Computed values

Re2C (P63/mmc), Ag substituting for Re, 6.25% Ag by LAK -> electronic density of states near the Fermi level (within about 0.4 eV) 0.329 states/eV per atom